nickel diantimonide (NiSb$_{2}$) (space group Pnnm), neutral Ni vacancy defect, periodic cell with 24 atoms by DFT-PBE -> mean outward shift of the defect site's first shell of neighbours -0.045 Å, largest shift of a host atom 0.074 Å
Mo$_{2}$SeTe$_{3}$ (space group P3m1), neutral Se-on-Mo antisite (next to 3 Se and 3 Te), periodic cell with 24 atoms by rVV10 -> mean outward shift of the defect site's first shell of neighbours 0.084 Å, largest shift of a host atom 0.092 Å
Ca3AsCl3 (space group Pm-3m), neutral Cl vacancy, 28-atom cell by DFT-r2SCAN -> mean outward shift of the defect site's first shell of neighbours 0.016 Å, largest shift of a host atom 0.016 Å
tungsten(IV) sulfide (WS$_{2}$) (space group P6$_{3}$/mmc), neutral S vacancy defect, periodic cell with 24 atoms by PBE+D3(BJ) -> mean outward shift of the defect site's first shell of neighbours -0.043 Å, largest shift of a host atom 0.051 Å
CaScPt$_{4}$ (space group F$\bar{4}$3m), neutral Ca-on-Sc antisite, periodic cell with 24 atoms by DFT-PBEsol -> mean outward shift of the defect site's first shell of neighbours 0.030 Å, largest shift of a host atom 0.046 Å
Ti$_{2}$ReB$_{2}$ (space group P4/mbm), neutral Re vacancy defect, periodic cell with 30 atoms by DFT-PBEsol -> mean outward shift of the defect site's first shell of neighbours -0.004 Å, largest shift of a host atom 0.102 Å
TiSn$_{2}$Se$_{6}$ (space group P$\bar{3}$m1), neutral Ti vacancy defect, periodic cell with 36 atoms by PBE+D3(BJ) -> mean outward shift of the defect site's first shell of neighbours -0.082 Å, largest shift of a host atom 0.642 Å
W$_{2}$TiVO$_{8}$ (space group Immm), neutral vanadium-on-W antisite, periodic cell with 36 atoms by DFT-PBE (remark: not the ground state) -> mean outward shift of the defect site's first shell of neighbours 0.011 Å, largest shift of a host atom 0.102 Å